Computed values

At the r²SCAN+rVV10//rev-vdW-DF2 level, the hfac (hexafluoroacetylacetonate) H-loss step Ir(hfac)(CO)2* → Ir(CF3C(O)CC(CF3)O)(CO)2* + H* on Ir(211) precovered with 4.4 Al per nm² (1.82 nm² cell, hfac: hexafluoroacetylacetonate) (remark: the same calculation in rev-vdW-DF2 missed its lab check on clean surfaces' barriers; it may split as it lands; the barrier may be too high, as the path starts above the reactants' lowest state) shows a forward barrier E_a,fwd, referenced to the adsorbed reactant of 1.30 eV.